When Ga5P2As3 in R3m (+1.5% uniaxial strain along [11-20]) is calculated with PBE+D3(BJ), the orientationally averaged effective hole mass (harmonic average) is 0.121 m_e.